With harmonic transition-state theory on rev-vdW-DF2, we obtain for the decomposition of SiHCl3* to SiCl3* + H* over silicon-terminated TaSi2(10-12) with preadsorbed fluorine (15.7 atoms/nm²) (in-plane cell area 1.53 nm²) (remark: this method missed its lab check on clean surfaces' barriers; the surface itself rearranges; the layer rearranges into a lower form than its reference; the layer has a lower arrangement that the search missed; counts from the reactant's rearranged layer; the top may be too high, as its layer is in a higher form than the reactant's; the search may have missed a lower arrangement of the layer; may include a further rebuilding of the surface; may be too fast, as any rise to the separated fragments isn't counted) a log10(k_f/s⁻¹) at 200 °C of -9.1, a log10(k_f/s⁻¹) at 300 °C of -5.3 and a log10(k_f/s⁻¹) at 400 °C of -2.7.

Calculations on hydrolysis of the Ge–Si bond in the SiGe cluster model Ge(SiH3)(OH)2-SiH3 by H2O in aqueous solution (+6 explicit H2O, pure H2O, direct, no adduct) with r2SCAN-D4/SMD//B3LYP-D4 (remark: this method missed its lab check) yield a Gibbs energy change ΔG for forming the prereaction complex from the separated reactants at 25 °C of 4.3 kJ mol⁻¹, a relative free energy of the first TS at 25 °C (Ge–O formation, Ge–Si rupture and H transfer, separated reactants taken as zero) of 138.7 kJ mol⁻¹, a ΔG of the intermediate vs. separated reactants (bond broken, new group bound to the center, 25 °C) of 124.8 kJ mol⁻¹ and a G_rel of the product complex (25 °C, reference: infinitely separated reactants) of -14.1 kJ mol⁻¹.

Calculations on an O atom (bonded to 4 Zn; 3.32 Å from the defect) at interstitial H (charge +1; as a hydroxyl; nearest metals Zn at 2.4 Å, Zn at 2.6 Å, Zn at 3.1 Å, Ga at 3.1 Å and Zn at 3.1 Å) in amorphous gallium zinc oxide with an atomic Ga:Zn ratio of 1:5 with r²SCAN (remark: such values missed their lab check; a learned potential made the glass) yield a C_Q (e²qQ/h) of ¹⁷O of 3.17 MHz and an asymmetry parameter η of the electric field gradient tensor of 0.63.

With ωB97M-V/C-PCM//B3LYP-D4, we obtain for the aqueous Ge(OH)-OGeOH + F⁻ reaction (Ge–O cleavage, GeO cluster model) (3 extra explicit H2O, [etchant] = 1 M, associative pathway) (remark: this method missed its lab check; no saddle was found, so a constrained structure stands in for it; in ωB97M-V/SMD it lies below a neighboring minimum, so is no barrier from that side) a Gibbs free energy change at 25 °C from the separated reactants to transition state 1 (Ge-O bond-forming step) of 21.4 kJ mol⁻¹.